First-principles data

tetragonal ordered In0.8Al0.2Sb in #119 | hybrid DFT (HSE06) | density: 5.373 g/cm³ | mean distance to the nearest neighbour: 2.789 Å | lattice constant a: 4.583 Å | lattice constant c: 32.23 Å | mean distance from the Sb site to its 4 nearest neighbours: 2.802 Å